At the r²SCAN+rVV10 level, Fe1 Lu1 N1 O1 [P4/mmm, #123] shows a V/N of 11.7 Å3/atom.